We ran r²SCAN on Ga3Ag8Ca3 (space group No. 71) and found that its mean Bader basin volume (Ca) is 14.7 Å³, its mean Bader basin volume (Ag) is 23.7 Å³ and its mean Bader basin volume (Ga) is 19.4 Å³.
We ran r²SCAN+rVV10 on C2H12B2N2 (space group P21/c) and found that its mean Bader basin volume (C) is 9.8 Å³, its mean Bader basin volume (H) is 6.7 Å³, its mean Bader basin volume (B) is 2.6 Å³ and its mean Bader basin volume (N) is 11.4 Å³.
When HfDy3Tl3S8 (space group No. 166) is calculated with r²SCAN+rVV10, the mean Bader basin volume (Tl) is 30.1 Å³, the mean Bader basin volume (Dy) is 15.5 Å³, the mean Bader basin volume (Hf) is 12.5 Å³ and the mean Bader basin volume (S) is 29.7 Å³.
When Zr2AgAl3 (space group R-3m) is calculated with r²SCAN, the mean Bader basin volume (Zr) is 17.4 Å³, the mean Bader basin volume (Ag) is 24.8 Å³ and the mean Bader basin volume (Al) is 15.9 Å³.
When Cu9Mg3La2 (space group No. 21) is calculated with r²SCAN, the mean Bader basin volume (La) is 21.2 Å³, the mean Bader basin volume (Mg) is 6.2 Å³ and the mean Bader basin volume (Cu) is 19.0 Å³.
We ran r²SCAN on RuMg2Ge2 (space group No. 12) and found that its mean Bader basin volume (Mg) is 6.7 Å³, its mean Bader basin volume (Ru) is 24.0 Å³ and its mean Bader basin volume (Ge) is 26.0 Å³.
We ran r²SCAN+rVV10 on Ag2Te3 (space group No. 71) and found that its mean Bader basin volume (Ag) is 22.2 Å³ and its mean Bader basin volume (Te) is 32.2 Å³.
When AlAg4F7 (space group No. 12) is calculated with r²SCAN, the mean Bader basin volume (Ag) is 18.8 Å³, the mean Bader basin volume (Al) is 3.0 Å³ and the mean Bader basin volume (F) is 12.7 Å³.